At the PET-OMat-S+D3(BJ) (machine-learned potential) level, Cd3ZnSe4 (space group R3m) (at 4 GPa) shows a V/N of 25 Å³ per atom.
At the SOGGA level, Sn4SiGe3 (space group Pmm2) shows a V/N of 28 Å³ per atom.
At the DFT (LDA) level, Li2PbGeSe4 (space group I-42m) shows a V/N of 22 Å³ per atom.
According to EAM (force field), CoCuNi2 (space group P2/m) has a V/N of 11 Å³ per atom.
According to DFT-HSE06, Zr2PdN (space group R3m) has a V/N of 16 Å³ per atom.
According to DFT-r2SCAN, BaMnNiAs2 (space group F222) (remark: doubtful) has a V/N of 21 Å³ per atom.
According to DFT-HSE06, Ba3SnS4O (space group R3m) has a V/N of 31 Å³ per atom.
According to DFT-PBEsol, K2LaRuO6 (space group Fm-3m) has a V/N of 15 Å³ per atom.
According to r2SCAN+rVV10, MgSrRh4 (space group F-43m) has a V/N of 17 Å³ per atom.
According to DFT-HSE06, Rb3AuC4N4 (space group R3c) (remark: doubtful: the cell isn't fully relaxed) has a V/N of 23 Å³ per atom.
At the vdW-DF level, NbAg2 (space group P6/mmm) shows a V/N of 18 Å³ per atom.
According to MACE-MPA-0 (machine-learned potential), Pd2CuSn (space group I4/mmm) has a V/N of 16 Å³ per atom.